First-principles data

1. hexagonal Ru [P6<sub>3</sub>/mmc], adsorbed atomic O on the (0001) surface, unreconstructed vicinal (01-19) surface, alternating A and B steps, mean terrace width 10.5 Å, one O per 8.1 Å of step, O in an hcp site at the close-packed A step (square microfacet), bound to 2 step-edge and 1 terrace Ru atoms: GGA-PBEsol height relative to the unrelaxed step edge 1.03 angstrom, lateral distance from the unrelaxed step edge (positive towards the lower terrace) -0.70 angstrom, shortest oxygen-ruthenium distance 1.97 angstrom
2. cubic Cu [Fm-3m], adsorbed atomic Se on the (111) surface, one selenium atom per 7.6 Å of close-packed B ledge (triangular microfacet), attached to 1 Cu at the ledge's edge, 1 in the terrace and 2 at the ledge's foot, on an unreconstructed (332) vicinal face with 11.7 Å terraces: GGA-PBEsol height relative to the unrelaxed step edge -0.05 angstrom, lateral distance from the unrelaxed step edge (positive towards the lower terrace) 2.04 angstrom, shortest selenium-copper distance 2.27 angstrom